Computed values

With ωB97M-V//ωB97X-D3(BJ), we obtain for the dissociative (e,2e) reaction of gas-phase C2F5I leading to neutral C2F5 and the I⁺ ion (parent molecule: pentafluoroiodoethane) a thermochemical threshold at 0 K of 12.51 eV.